{"compound": "Mg2SeS", "space_group": "R-3m", "system": "(10-17) surface, ending in half a plane of Se over Mg, from the bulk band edges", "method": "HSE06 hybrid DFT", "IP [eV]": 6.0}
{"compound": "AlIrTiMg", "space_group": "F4̄3m", "system": "(111) surface plane, terminated by a half layer of Mg, with Ti beneath, from the bulk band edges", "method": "HSE06 hybrid DFT", "IP [eV]": 3.7}
{"compound": "Al₂SeO₆", "space_group": "Pnnm", "system": "(001) surface plane, terminated by a half layer of SeO₂, with 2 O beneath, from the bulk band edges", "method": "r2SCAN meta-GGA", "IP [eV]": 8.5}
{"compound": "lead zirconate", "space_group": "Amm2", "system": "(100) surface plane, PbO-terminated, with ZrO₂ beneath, from the bulk band edges", "method": "HSE06 hybrid DFT", "IP [eV]": 6.0}
{"compound": "As₂Te₃O₁₁", "space_group": "P1̄", "system": "(011̄) surface plane, Te₃O₈-terminated, with 3 O beneath, from the bulk band edges", "method": "HSE06 hybrid DFT", "IP [eV]": 7.4}
{"compound": "Cd₂Ba₅Sb₄O₂", "space_group": "C2/m", "system": "(001) surface plane, Ba-terminated, with O beneath, from the bulk band edges", "method": "HSE06 hybrid DFT", "IP [eV]": 2.2}
{"compound": "vacancy-ordered double perovskite cesium tellurium bromide", "system": "(111) surface plane, CsBr₃-terminated, with Te beneath, from the bulk band edges", "method": "r²SCAN+rVV10", "IP [eV]": 6.0}
{"compound": "MgCu₂SiSe₂S₂", "space_group": "Fmm2", "system": "(112) surface plane, MgSiSeS-terminated, with Cu₂SeS beneath, from the bulk band edges", "method": "HSE06 hybrid DFT", "IP [eV]": 6.0}
{"compound": "lanthanum oxyorthosilicate", "space_group": "C2/c", "system": "(101̄) surface plane, terminated by a half layer of O, with O beneath, from the bulk band edges", "method": "HSE06 hybrid DFT", "IP [eV]": 6.8}
{"compound": "CoB₂S₄O₁₆", "space_group": "P2₁/c", "system": "(101̄) surface plane, terminated by O (out of 3 O), with O, S, a half layer of O, O, S, BO, 2 O (out of 3 O) and Co beneath, from the bulk band edges", "method": "HSE06 hybrid DFT", "IP [eV]": 10.2}
{"compound": "AuSbTe", "space_group": "C2/c", "system": "(110) surface plane, AuTe-terminated, with Sb beneath, from the bulk band edges", "method": "HSE06 hybrid DFT", "IP [eV]": 4.9}
{"compound": "AlBiSr₃O₆", "space_group": "P2₁/c", "system": "(010) surface plane, O-terminated, with SrBi beneath, from the bulk band edges", "method": "r2SCAN meta-GGA", "IP [eV]": 3.1}
{"compound": "half-Heusler SnPdHf", "space_group": "F4̄3m", "system": "(100) surface plane, HfSn-terminated, with Pd beneath, from the bulk band edges", "method": "HSE06 hybrid DFT", "IP [eV]": 4.4}
{"compound": "AlBiF₆", "space_group": "R3̄", "system": "(011̄2) surface plane, F-terminated, with 2 F beneath, from the bulk band edges", "method": "r2SCAN meta-GGA", "IP [eV]": 8.9}
{"compound": "AlAgTeSe", "space_group": "Cc", "system": "(010) surface plane, AlSe-terminated, with AgTe beneath, from the bulk band edges", "method": "HSE06 hybrid DFT", "IP [eV]": 6.0}
{"compound": "Bi₂AgF₁₂", "space_group": "P1̄", "system": "(101) surface plane, F-terminated, with F and F beneath, from the bulk band edges", "method": "r²SCAN+rVV10", "IP [eV]": 9.5}
{"compound": "CsBiNb2O7", "space_group": "Pmc21", "system": "(210) surface, ending in half a plane of O over NbO2, from the bulk band edges", "method": "r2SCAN meta-GGA", "IP [eV]": 7.4}
{"compound": "Nb₃TiO₆", "space_group": "R3̄", "system": "(101̄1) surface plane, O-terminated, with O and Nb beneath, from the bulk band edges", "method": "HSE06 hybrid DFT", "IP [eV]": 5.0}
{"compound": "MgHg2S3", "space_group": "Imm2", "system": "(010) surface, ending in HgS over MgS, from the bulk band edges", "method": "r²SCAN+rVV10", "IP [eV]": 6.3}
{"compound": "InMg₂AgSe₄", "space_group": "Cm", "system": "(010) surface plane, InMg2AgSe4-terminated, with InMg2AgSe4 beneath, from the bulk band edges", "method": "r²SCAN+rVV10", "IP [eV]": 5.4}
{"compound": "BiCaO₃", "space_group": "P2₁/c", "system": "(101̄) surface plane, O-terminated, with O and O beneath, from the bulk band edges", "method": "HSE06 hybrid DFT", "IP [eV]": 5.3}
{"compound": "natrolite (Na₂Al₂Si₃O₁₀·2H₂O)", "system": "(100) surface plane, terminated by a half layer of O, with SiOH, a half layer of O and O beneath, from the bulk band edges", "method": "HSE06 hybrid DFT", "IP [eV]": 8.2}
{"compound": "C₃₀H₂₈CuN₈O₆S₂", "space_group": "P1̄", "system": "(010) surface plane, S-terminated, with C, N, H (out of H₂N), Cu, C, HN (out of H₂N) and C beneath, from the bulk band edges", "method": "r²SCAN+rVV10", "IP [eV]": 6.5}
{"compound": "SnMg₂Se₄", "space_group": "Pnma", "system": "(121) surface plane, terminated by Se (out of 3 Se), with 2 Se (out of 3 Se) and Se beneath, from the bulk band edges", "method": "r²SCAN+rVV10", "IP [eV]": 6.5}
{"compound": "β-aluminum fluoride", "system": "(010) surface plane, terminated by a half layer of Al, with F beneath, from the bulk band edges", "method": "HSE06 hybrid DFT", "IP [eV]": 12.9}
{"compound": "Co₅V₄Sb₅", "space_group": "I4̄", "system": "(312) surface plane, V₄Co₃Sb₄-terminated, with CoSb beneath, from the bulk band edges", "method": "r2SCAN meta-GGA", "IP [eV]": 4.8}
{"compound": "HgCdSe2", "space_group": "I-42d", "system": "(102) surface, ending in HgCdSe2 over HgCdSe2, from the bulk band edges", "method": "r²SCAN+rVV10", "IP [eV]": 5.7}
{"compound": "Zr₂YF₁₁", "space_group": "Ibam", "system": "(112) surface plane, terminated by a half layer of F, with F beneath, from the bulk band edges", "method": "HSE06 hybrid DFT", "IP [eV]": 12.2}
{"compound": "KSi₂P₃", "space_group": "C2/c", "system": "(001) surface plane, P-terminated, with K beneath, from the bulk band edges", "method": "HSE06 hybrid DFT", "IP [eV]": 4.8}
{"compound": "RuCoSr₃O₆", "space_group": "C2/c", "system": "(110) surface plane, O-terminated, with Co beneath, from the bulk band edges", "method": "r²SCAN+U", "IP [eV]": 3.2}
{"compound": "open-framework silicon (Si24)", "space_group": "Cmcm", "system": "(010) surface plane, terminated by a half layer of Si, with Si beneath, from the bulk band edges", "expt.": "Si (Fd-3m): ionisation energy = 5.188 eV (single crystal)", "method": "HSE06 hybrid DFT", "IP [eV]": 4.8}
{"compound": "cubic potassium antimonide", "system": "(100) surface plane, terminated by a half layer of K, with KSb beneath, from the bulk band edges", "expt.": "K3Sb (phase not stated): ionisation energy = 2.6 eV (film, effective photoemission threshold of photocathode)", "method": "r²SCAN+rVV10", "IP [eV]": 2.0}